Calculated properties

r2SCAN meta-GGA predicts that La on Zr's site in HfZrO4 (Pc) (polar orthorhombic phase, Hf and Zr in alternate (001) planes, charge -1, atom: Zr with 7 O at 1.98 to 2.30 Å, 3.8 Å from the defect) has a ground-state q_Bader(Zr) of 2.65 e and a change in Zr Bader charge relative to the perfect crystal of -0.02 e.
r2SCAN meta-GGA gives a H interstitial paired with Zr substituting for Hf in monoclinic hafnia (P2_1/c) (charge -1, atom: Zr with 1 H at 1.98 Å and 7 O at 2.07 to 2.35 Å, part of the defect) a ground-state q_Bader(Zr) of 2.58 e.
r2SCAN on r2SCAN+rVV10 geometries predicts that a Zr atom (in C11H24N3Zr; bonded to 3 N and 5 C, and to O of the surface) of reacted ZrCp(NMe2)3 (turned into C11H24N3Zr (with H from the slab, on O)) on (OH + H)/Si(100)-(2×1) (one pair per dimer, all OH on one side of the row) (coverage 0.85 per nm²) (remark: other products may be lower) has a Bader atomic charge q(Zr) in the electronic ground state of 2.37 e.
r2SCAN meta-GGA predicts that Zr_Al at the (11-20) prismatic stacking fault in aluminum nitride (AlN) (P6_3mc) (with a shift of 1/2[1-101], charge +1) has a Bader charge of Zr at the site nearest the fault plane of 2.31 e, a d_NN(Zr), site closest to fault plane of 2.042 Å, a Q_Bader(Zr), far from the fault of 2.31 e and a distance between Zr and its closest neighboring atom, far from the fault of 2.037 Å.
r2SCAN meta-GGA gives N substituting for O paired with Cl substituting for O in m-zirconium dioxide (charge 0, on the O site with 3 Zr at 2.05 to 2.16 Å and the O site with 4 Zr at 2.15 to 2.27 Å, atom: Zr with 5 O at 2.05 to 2.21 Å, 1 N at 2.12 Å and 1 Cl at 2.44 Å, 2.1 Å from the defect) a ground-state q_Bader(Zr) of 2.54 e and a change in Zr Bader charge relative to the perfect crystal of -0.12 e.
r2SCAN on r2SCAN+rVV10 geometries gives a Zr atom (in Cl3Zr; bonded to 3 Cl, and to 4 N of the surface) of the adsorbed product of the step N-H* + ZrCl4 → N-ZrCl3* + HCl on (0001) face of beta-Si3N4 bearing 6.0 NH2 and 6.0 NH species per square nanometre (coverage 0.67 per nm²) (remark: the product may have lower forms; less sure, as electrons probably drifted into a level that the hole pulls down) a net Bader charge of the core-ionized zirconium atom, core-hole charge included of 2.34 e and a screening electrons gained by the adsorbate with the core hole (Bader count, which overstates charge transfer) of 0.63.
r2SCAN meta-GGA gives Zr_Ru at the (10-11) CTB in ruthenium (Ru) (P6_3/mmc) a q_Bader(Zr), tighter site in the fault plane of 1.52 e, a Zr nearest-neighbor distance, tighter site in the fault plane of 2.593 Å, a Q_Bader(Zr), far from the fault of 1.58 e, a distance between Zr and its closest neighboring atom, far from the fault of 2.709 Å and a defect relaxation volume away from the fault, in the bulk-like region of 6.9 Å3.
r2SCAN meta-GGA gives a vacancy of O in ZrSiO4 (I41/amd) (charge 0, atom: Zr with 7 O at 2.11 to 2.28 Å, 2.3 Å from the defect) (remark: the vacancy's electrons may be shared out unevenly) a ground-state q_Bader(Zr) of 2.66 e and a change in Zr Bader charge relative to the perfect crystal of -0.09 e.
r2SCAN meta-GGA gives a Zr atom (bonded to 7 O at 2.02 to 2.36 Å; 5.3 Å into the orthorhombic Hf0.5Zr0.5O2 from the electrode's outer plane that the polarization points away from) (the lower in binding energy of 2 such) in a stack of orthorhombic Hf0.5Zr0.5O2 capacitor with TiN(111) electrodes (remark: one small model of the interface; the stack's own moments are left out) a net atomic charge of Zr from Bader analysis of the ground state of 2.69 e.
r2SCAN on r2SCAN+rVV10 geometries predicts that a Zr atom (in C7H12NZr; bonded to H, N and 5 C, and to O of the surface) of the adsorbed product of the step O-Zr(C5H5)(NMe2)2* → O-ZrH(C5H5)(NMe2)* + MeN=CH2 (earlier: ZrCp(NMe2)3 binds at O-H and loses NMe2 as HNMe2) on α-cristobalite SiO2(101) with 4.9 single silanols per nm² (coverage 0.61 per nm²) (remark: the product may have lower forms) has a Bader atomic charge q(Zr) in the electronic ground state of 2.26 e, a net Bader charge of the core-ionized zirconium atom, core-hole charge included of 2.14 e and a screening electrons gained by the adsorbate with the core hole (Bader count, which overstates charge transfer) of 0.24.